HfZrS3Se in Pm, +2% uniaxial strain along [001]
functional: HSE06+D3
mean atomic volume: 24.0 Å^3/atom

YCu₄Ga₂ in I4/mmm, No. 139
functional: r2SCAN
mean atomic volume: 14.6 Å^3/atom

PdCoO₂ delafossite
functional: r2SCAN+SOC
mean atomic volume: 10.2 Å^3/atom

SrSc2In3 in P4/mmm
functional: PBEsol
mean atomic volume: 24.7 Å^3/atom